First-principles data

## grain boundary diffusion of P along the Σ3(111)[1-10] symmetric tilt boundary of fcc Ir
RPBE results
remark: the same calculation in r2SCAN missed its lab check
activation energy for migration of the P–vacancy pair on Ir sites along [1-10]: 1.47 eV
activation energy for migration of the P–vacancy pair on Ir sites along [11-2]: 1.47 eV